barium nickel plutonium sulfide BaNiPuS4 (space group P-1, no. 2); DFT (r2SCAN); magnetization M 0.00 μB per atom
calcium indium chromium oxide CaInCr2O8 (space group I-4m2, no. 119); r2SCAN+U; magnetization M 0.00 μB per atom
yttrium silver neptunium sulfide YAgNpS4 (space group Imma, no. 74); r2SCAN+rVV10; magnetization M 0.00 μB per atom
Mg-Hf-Ni compound Mg2HfNi9 (space group R-3m, no. 166); DFT (r2SCAN); magnetization M 0.23 μB per atom
Ni-Pd-Pt compound Ni4PdPt5 (space group Pmmm, no. 47); DFT (r2SCAN); magnetization M 0.59 μB per atom
rubidium indium neptunium bromide RbIn2NpBr6 (space group R3, no. 146); r2SCAN+U; magnetization M 0.40 μB per atom
strontium actinium cobalt oxide SrAcCoO4 (space group Ama2, no. 40); r2SCAN+U; magnetization M 0.29 μB per atom
niobium manganese germanide NbMnGe (space group P4/nmm, no. 129); DFT (r2SCAN); magnetization M 0.79 μB per atom
cesium chromium chloride Cs3Cr2Cl7 (space group I4/mmm, no. 139); r2SCAN+U+rVV10; magnetization M 0.67 μB per atom
C4H12F3FeN2O4S (space group P-1, no. 2); r2SCAN+rVV10; magnetization M 0.00 μB per atom
VW2Mn5B2 (space group P4/mbm); DFT (r2SCAN); magnetization M 0.29 μB per atom
Y2RhGeSi (space group C2/m, no. 12); DFT (r2SCAN); magnetization M 0.10 μB per atom
Mg-Ti-Au compound MgTiAu2 (space group Pmmm, no. 47); DFT (r2SCAN); magnetization M 0.25 μB per atom
barium iron tin oxide Ba3Fe2SnO9 (space group P-3m1, no. 164); r2SCAN+U; magnetization M 0.54 μB per atom
Ni-Pt-Al compound Ni3Pt12Al (space group P4/mmm, no. 123); DFT (r2SCAN); magnetization M 0.00 μB per atom
titanium chromium aluminum carbide Ti2Cr4Al3C3 (space group C2/c, no. 15); DFT (r2SCAN); magnetization M 0.00 μB per atom
lithium neptunium bromide Li2NpBr6 (space group P-31c, no. 163); r2SCAN+rVV10; magnetization M 0.00 μB per atom
rubidium copper vanadium chloride Rb2CuVCl6 (space group P-3m1, no. 164); r2SCAN+U+rVV10; magnetization M 0.20 μB per atom
lithium aluminum technetium oxide Li4AlTcO6 (space group C2, no. 5); DFT (r2SCAN); magnetization M 0.17 μB per atom
Ba2RuIrO6 (space group R-3m); DFT (r2SCAN); magnetization M 0.00 μB per atom
magnesium plutonium nitride Mg4PuN5 (space group I4/m, no. 87); DFT (r2SCAN); magnetization M 0.00 μB per atom
La-Ni-In compound LaNi5In (space group P63/mmc, no. 194); DFT (r2SCAN); magnetization M 0.20 μB per atom
rubidium manganese aluminum selenide Rb2MnAlSe4 (space group Fddd, no. 70); r2SCAN+rVV10; magnetization M 0.50 μB per atom
Eu-Pb compound EuPb3 (space group Pm-3m, no. 221); DFT (r2SCAN); magnetization M 0.00 μB per atom
sodium aluminum osmium oxide Na2AlOsO6 (space group Fm-3m, no. 225); DFT (r2SCAN); magnetization M 0.00 μB per atom
Y4ScZn (space group P4/mmm); DFT (r2SCAN); magnetization M 0.00 μB per atom
Rh-Cr-Al compound Rh2CrAl (space group P4/mmm, no. 123); DFT (r2SCAN); magnetization M 0.00 μB per atom
yttrium osmium oxide Y5Os2O12 (space group C2/m, no. 12); DFT (r2SCAN); magnetization M 0.00 μB per atom
calcium uranium phosphide CaUP2 (space group R-3m, no. 166); DFT (r2SCAN); magnetization M 0.00 μB per atom
Yb2MgIrO6 (space group R-3); DFT (r2SCAN); magnetization M 0.30 μB per atom
chromium cobalt arsenide CrCo5As (space group P4/mmm, no. 123); DFT (r2SCAN); magnetization M 0.00 μB per atom
thallium nickel oxide Tl2NiO4 (space group Ima2, no. 46); r2SCAN+U; magnetization M 0.00 μB per atom